Calculated properties

At the HSE06 level, the (100) surface of CrRh (Cmmm) (11.4 Å film) shows an electron work function of 4.85 eV. At the PBEsol level, the (010) surface of SrAu2SnSe4 (I222, no. 23) (film 15.8 angstroms in thickness) shows an ionization energy of 5.03 eV. At the DD-RSH-CAM level, α-gallia shows a calculated largest gap near EF of 6.138 eV and a calculated gap between the highest occupied and lowest unoccupied levels of 6.138 eV. Experimentally, it has a band gap of 5.1 eV (α, corundum). At the MACE-MPA-0+D3(BJ) (machine-learned potential) level, CuIrS2 (C2/m, no. 12) shows a V/N of 16.5 A^3/atom. According to r2SCAN, Fr3IrF6 (Fm-3m) has an effective mass of electrons of 0.38 m_0. According to LDA, the neutral magnesium vacancy (VMg) in RbMg4P2As (P4/mmm, no. 123) (32-atom simulation cell, with respect to the elemental phases) (remark: doubtful: it includes the strain energy of another functional's geometry) has a defect formation enthalpy ΔHf of 3.30 eV. According to optB88-vdW, BaI4 (P-1) has a hole conductivity effective mass (directional harmonic mean) of 1.697 m_0. According to vdW-DF3-opt1, TaNbCo2Cu2 (Cm, no. 8) has an electronic DOS in a window of about ±0.4 eV centered on the Fermi energy of 1.230 states/eV per atom. According to r2SCAN, a neutral tin-on-germanium antisite (SnGe) in Sr2SnGe2 (P4/mbm, no. 127) (30-atom simulation cell, with respect to the elemental phases) (remark: doubtful: the cell's symmetry or starting geometry may have kept it from a lower structure) has a defect formation enthalpy ΔHf of 0.10 eV. At the PBEsol level, the (010) surface of Ba2AuSe (Pmmn, no. 59) (film 13.1 angstroms in thickness) shows a surface formation energy of 0.36 J/m². According to rMS-RPBEl, the (010) surface of TaWMo2 (Immm) (6.7 Å film) has an electron work function of 4.59 eV. At the vdW-DF-cx level, a (100)-oriented slab of Pt5Ag6 (thickness ≈ 9 Å, indexed as {211} in the underlying cubic cell) shows an electronic DOS in a window of about ±0.2 eV centered on the Fermi energy of 0.733 states/eV per atom.